Calculated properties

Li2MgBr4 in Cmmm, Bi substituting for Mg, 1 in 8 by MGGAC => total magnetic moment per cell 1.022 Bohr magnetons
TiRh2 in Cmmm, (100) surface, 7.6 Å film by rev-vdW-DF2 (remark: doubtful: it includes the strain energy of another functional's geometry) => surface energy per unit area 2.69 J m⁻²
tetragonal FrLiMgTe<sub>2</sub> in No. 119 by PBEsol => heat of formation -1.04 eV atom⁻¹
monoclinic Cd<sub>4</sub>SeTe<sub>3</sub> in No. 6, neutral Cd vacancy (site 8 of 8), 32-atom cell by HSE06 (remark: doubtful: the run may have ended in a false, metastable or unconverged electronic or spin state) => computed widest gap in the density of states around E<sub>F</sub> 1.100 eV, computed occupied-unoccupied gap 0.000 eV
trigonal B<sub>3</sub>P<sub>2</sub>Sb in No. 156, neutral B antisite on the P site (site 4 of 4), 48-atom cell, from the pure elements by PBEsol (remark: doubtful) => E<sub>f</sub> 2.73 eV
tetragonal Sc<sub>3</sub>Ir<sub>2</sub>Sn in No. 123, (110) slab, 8.8 Å film by LDA => vacuum work function 4.08 eV
orthorhombic Ti<sub>5</sub>NbRu<sub>6</sub> in No. 71 by PET-MAD-S 1.6 (machine-learned potential) => mean atomic volume 14.8 A^3/atom
tetragonal SrPbSe<sub>2</sub> in No. 123, (110) slab, 18.4 Å film by HISS+SOC => ionization potential 4.59 eV
Ag3InSn2 in Cmcm, (010) surface, 8.5 Å film by r2SCAN => vacuum work function 4.45 eV
monoclinic YLuGe<sub>2</sub>O<sub>7</sub> in No. 5, neutral H in an interstitial position, 33-atom cell, from the pure elements by HSE06 (remark: doubtful: it includes the strain energy of another functional's geometry) => E<sub>f</sub> 2.78 eV
rhombohedral Y<sub>2</sub>Pt<sub>6</sub>P in No. 166, (0001) slab, 5.7 Å film by HSE06 => computed VBM–CBM gap 0.00 eV
L12 PtNi3 in Pm-3m, Ga substituting for Ni, 1 in 24 by r2SCAN => substitution energy E<sub>sub</sub> -1.02 eV